## gaseous SiH(OSiH3), name: hydrido(siloxo)silicon
ωB97M-V//ωB97X-D3(BJ) results
Si 3p character of the vertically ionized orbital: 47 %
Si 3s character of the vertically ionized orbital: 24 %
H 1s character of the vertically ionized orbital: 20 %
O 2p character of the vertically ionized orbital: 6 %
r.m.s. radius of the orbital that loses an electron on vertical ionisation: 1.6 angstrom

## gaseous B(SiH3)3, name: tris(silyl)borane
ωB97M-V//ωB97X-D3(BJ) results
Si 3p character of the vertically ionized orbital: 39 %
B 2p character of the vertically ionized orbital: 36 %
H 1s character of the vertically ionized orbital: 20 %
r.m.s. radius of the orbital that loses an electron on vertical ionisation: 2.0 angstrom

## gaseous SiMe(OMe), name: methoxo(methyl)silicon
ωB97M-V//ωB97X-D3(BJ) results
Si 3p character of the vertically ionized orbital: 38 %
Si 3s character of the vertically ionized orbital: 27 %
C 2p character of the vertically ionized orbital: 14 %
O 2p character of the vertically ionized orbital: 10 %
H 1s character of the vertically ionized orbital: 4 %
weight of the vertical-ionisation hole orbital outside the span of the occupied free-atom shells: 4 %

## gaseous SiMe2(NHtBu), name: (tert-butylamido)dimethylsilicon
ωB97M-V//ωB97X-D3(BJ) results
Si 3p character of the vertically ionized orbital: 48 %
N 2p character of the vertically ionized orbital: 16 %
Si 3s character of the vertically ionized orbital: 13 %
C 2p character of the vertically ionized orbital: 8 %
H 1s character of the vertically ionized orbital: 7 %
weight of the vertical-ionisation hole orbital outside the span of the occupied free-atom shells: 5 %